DFT results

formula & symmetry & system & theory & remark & result & observed \\
\hline
LaCoGe & #129 & - & DFT (LDA) & - & average DOS within approximately ±0.2 eV of the Fermi level 0.579 states/eV per atom; spin polarization near the Fermi level 21.54 %; largest local spin magnetic moment μ$_{spin}$ 0.490 Bohr magnetons & - \\
LiTiHf$_{2}$O$_{6}$ & #87 & - & MS2 & - & average DOS within approximately ±0.2 eV of the Fermi level 0.343 states/eV per atom & - \\
Y$_{2}$Sb & #129 & - & DFT (LDA) & - & average DOS within approximately ±0.2 eV of the Fermi level 0.789 states/eV per atom & - \\
rock salt ZrN & - & - & DFT-r2SCAN & - & average DOS within approximately ±0.2 eV of the Fermi level 0.323 states/eV per atom; mean Fermi velocity ⟨v$_{F}$⟩ 10.48 10⁵ m/s & - \\
Zr$_{2}$TiRh$_{3}$ & #71 & - & DFT-r2SCAN & - & average DOS within approximately ±0.2 eV of the Fermi level 0.442 states/eV per atom & - \\
MgSnSe2 & P4/mmm & - & DFT (LDA) & - & average DOS within approximately ±0.2 eV of the Fermi level 0.100 states/eV per atom & - \\
Ta$_{4}$Pd$_{3}$Au & #6 & -0.5% biaxial strain in the (100) plane & DFT-HSE06 & - & average DOS within approximately ±0.2 eV of the Fermi level 0.547 states/eV per atom & - \\
Mn$_{4}$NiC$_{2}$As & #187 & - & DFT-r2SCAN & - & average DOS within approximately ±0.2 eV of the Fermi level 0.549 states/eV per atom; spin polarization near the Fermi level -35.22 %; largest local spin magnetic moment μ$_{spin}$ 2.896 Bohr magnetons & - \\
VFe$_{2}$ & #139 & - & DFT-r2SCAN & doubtful & average DOS within approximately ±0.2 eV of the Fermi level 0.433 states/eV per atom; mean Fermi velocity ⟨v$_{F}$⟩ 4.345 10⁵ m/s; spin polarization near the Fermi level 1.76 %; largest local spin magnetic moment μ$_{spin}$ 2.586 Bohr magnetons & - \\
Mg$_{2}$AlO$_{4}$ & #139 & - & r²SCAN+D3(BJ) & - & average DOS within approximately ±0.2 eV of the Fermi level 0.555 states/eV per atom & - \\
Pb3HgS4 & P4/mmm & - & revTPSS & - & average DOS within approximately ±0.2 eV of the Fermi level 0.076 states/eV per atom & - \\
Ga2As2Se3Te3 & P2/m & +1% uniaxial strain along [010], other dimensions held & MS0 & - & average DOS within approximately ±0.2 eV of the Fermi level 0.340 states/eV per atom & - \\
Ag$_{3}$In & #139 & - & DFT (LDA) & - & average DOS within approximately ±0.2 eV of the Fermi level 0.298 states/eV per atom; mean Fermi velocity ⟨v$_{F}$⟩ 12.53 10⁵ m/s & - \\
VZrS$_{4}$ & #82 & - & DFT-PBEsol & - & average DOS within approximately ±0.2 eV of the Fermi level 0.645 states/eV per atom; spin polarization near the Fermi level 89.41 %; largest local spin magnetic moment μ$_{spin}$ 0.807 Bohr magnetons & - \\
Nb3Ru & Pm-3n & - & r²SCAN+rVV10 & - & average DOS within approximately ±0.2 eV of the Fermi level 0.663 states/eV per atom & - \\
SiPd$_{2}$ & #139 & +1.12% shear strain between [100] and [001] & DFT-PBEsol & - & average DOS within approximately ±0.2 eV of the Fermi level 0.351 states/eV per atom; E$_{strained}$ − E$_{unstrained}$ 0.387 meV atom⁻¹; σ$_{shear}$ 0.798 GPa & - \\
LaMn$_{2}$ & #227 & on the lattice of LaAl2 & mBEEF & - & average DOS within approximately ±0.2 eV of the Fermi level 1.352 states/eV per atom; spin polarization near the Fermi level -39.05 %; largest local spin magnetic moment μ$_{spin}$ 3.833 Bohr magnetons & - \\
La$_{4}$Ag$_{3}$Li & #25 & - & DFT-r2SCAN & - & average DOS within approximately ±0.2 eV of the Fermi level 0.918 states/eV per atom & - \\
Pd$_{2}$Pt$_{6}$In & #44 & - & TASK & - & average DOS within approximately ±0.2 eV of the Fermi level 0.940 states/eV per atom & - \\
C15 ZrFe2 & Fd-3m & - & MS2 & - & average DOS within approximately ±0.2 eV of the Fermi level 0.645 states/eV per atom; spin polarization near the Fermi level -4.03 %; largest local spin magnetic moment μ$_{spin}$ 2.086 Bohr magnetons & ordered moment = 1.56 μB (MgCu2 type, for Fe) \\
Pt$_{5}$Cd & #65 & - & WC & - & average DOS within approximately ±0.2 eV of the Fermi level 0.965 states/eV per atom & - \\
HfSn$_{2}$ & #181 & - & DFT-r2SCAN & - & average DOS within approximately ±0.2 eV of the Fermi level 0.375 states/eV per atom & - \\
Zr2TaMn3 & P4/mmm & +0.8% uniaxial strain along [001] & optPBE-vdW & - & average DOS within approximately ±0.2 eV of the Fermi level 0.974 states/eV per atom; largest local spin magnetic moment μ$_{spin}$ 0.668 Bohr magnetons & - \\
MgIrRhAl & #216 & +3% biaxial strain in the (001) plane & SCAN & - & average DOS within approximately ±0.2 eV of the Fermi level 0.256 states/eV per atom; mean Fermi velocity ⟨v$_{F}$⟩ 9.698 10⁵ m/s; E$_{strained}$ − E$_{unstrained}$ 28.88 meV atom⁻¹; mean in-plane stress σ$_{∥}$ (positive = tensile) 11.12 GPa & - \\
Ag3Al5 & Pmmm & - & MS2 & - & average DOS within approximately ±0.2 eV of the Fermi level 0.323 states/eV per atom & - \\
SrIn$_{4}$As$_{2}$ & #12 & - & DFT-PBEsol & - & average DOS within approximately ±0.2 eV of the Fermi level 0.389 states/eV per atom & - \\
In$_{2}$Ga$_{2}$BAs$_{5}$ & #160 & -4.5% biaxial strain in the (0001) plane, other dimensions held & DFT-PBEsol & - & average DOS within approximately ±0.2 eV of the Fermi level 0.079 states/eV per atom; E$_{strained}$ − E$_{unstrained}$ 49.69 meV atom⁻¹; mean in-plane stress σ$_{∥}$ (positive = tensile) -8.367 GPa & - \\
V$_{2}$Sn & #139 & +4.5% biaxial strain in the (001) plane & DFT-HSE06 & - & average DOS within approximately ±0.2 eV of the Fermi level 0.320 states/eV per atom; mean Fermi velocity ⟨v$_{F}$⟩ 4.928 10⁵ m/s & - \\
TiNb$_{2}$Si$_{2}$C$_{5}$ & #156 & - & DFT-PBEsol & - & average DOS within approximately ±0.2 eV of the Fermi level 0.405 states/eV per atom & - \\
NbCu$_{7}$ & #225 & - & r²SCAN+rVV10 & - & average DOS within approximately ±0.2 eV of the Fermi level 0.449 states/eV per atom; spin polarization near the Fermi level 37.54 %; largest local spin magnetic moment μ$_{spin}$ 1.016 Bohr magnetons & - \\
Sc$_{4}$AsO$_{4}$ & #87 & - & MS1 & - & average DOS within approximately ±0.2 eV of the Fermi level 0.253 states/eV per atom & - \\
Ba2CuO3 & Immm & -2.4% biaxial strain in the (001) plane & DFT (LDA) & - & average DOS within approximately ±0.2 eV of the Fermi level 0.120 states/eV per atom & - \\